DFT results

crystal; system; functional; remark; result
hcp Ru (11-21)[1-100] symmetric tilt grain boundary containing Pt; solute swapped for a Ru atom 3.2 Å from the plane of the boundary, one per 0.84 nm² of boundary area; r2SCAN meta-GGA; this method missed its lab check; energy of the segregated solute minus that of the solute on a substitutional site in bulk Ru 0.02 eV
P at the coincidence-site interface formed by Ru(0001) and wurtzite-type AlN(000-1) with N termination; solute at an Ru site, 1.0 Å from the interface plane, 0.76 nm² of interface per solute atom, matching 4:3 surface unit cells, rotated 30°, AlN at 0.5% and 0.5% strain; r2SCAN meta-GGA; "not checked against measurements; an idealized interface, with no sites tried inside the AlN"; energy of the segregated solute minus that of the solute on a substitutional site in bulk Ru -1.15 eV
Re at the coincidence boundary between Ru (0001) and trigonal α-quartz SiO2 (0001) terminated by O; one solute per 0.82 nm² of interface, lattice-matched at 13:4 surface cells with a 13.9° twist, mismatch strain of -0.9% and -0.9% taken up by SiO2; r2SCAN meta-GGA; "not checked against measurements; an idealized interface, with no sites tried inside the SiO2"; solute segregation energy to the lowest-energy site from a substitutional site in bulk Ru (negative if bound) -0.30 eV
Pd at the coincidence interface of Ru(0001) with β-Si3N4(0001); one solute atom per 1.58 nm², matched at 25:3 surface cells, rotated by 30°, Si3N4 strained by 2.6% and 2.6%; GGA-PBEsol; "not checked against measurements; an idealized interface, with no sites tried inside the Si3N4"; solute segregation energy to the lowest-energy site from a substitutional site in bulk Ru (negative if bound) -0.84 eV
Si at the coincidence interface of Ru(0001) with two sheets of graphene; solute at the most compressed Ru position (substitutional), 0.82 nm² per solute, 13:16 matched surface cells, 13.9° in-plane twist, -1% and -1% strain on graphene; r²SCAN+rVV10; "not checked against measurements; an idealized interface, with no sites tried inside the graphene"; energy of the segregated solute minus that of the solute on a substitutional site in bulk Ru -0.55 eV
interfacial Cr in the Ru(0001)/N-TiN(111) coincidence interface (N-terminated TiN); one solute per 1.01 nm² of interface, lattice-matched at 16:13 surface cells with a 13.9° twist, mismatch strain of 0.3% and 0.3% taken up by TiN; RPBE; "not checked against measurements; an idealized interface, with no sites tried inside the TiN"; solute segregation energy to the lowest-energy site from a substitutional site in bulk Ru (negative if bound) -0.82 eV
Pd at the coincidence interface between Ru(0001) and bcc Ta(110); most compressed Ru site, 0.76 nm² per solute atom, 6:5 surface-cell supercell match, 19.5° in-plane twist, strain of 0.2% and -1.8% applied to Ta; r2SCAN meta-GGA; "not checked against measurements; an idealized interface, with no sites tried inside the Ta"; energy of the segregated solute minus that of the solute on a substitutional site in bulk Ru -0.06 eV
Zr at the coincidence interface of Ru(0001) with Ta-terminated WC-type TaN(0001); substituting on the most compressed Ru site, one solute atom per 1.01 nm², matched at 16:13 surface cells, rotated by 13.9°, TaN strained by 2.2% and 2.2%; r2SCAN meta-GGA; "not checked against measurements; an idealized interface, with no sites tried inside the TaN"; energy of the segregated solute minus that of the solute on a substitutional site in bulk Ru 0.23 eV